DFT results

Q: What does DFT-r2SCAN give for PdNiGe2 in No. 31?
A: The volume is 14.8 Å³/atom.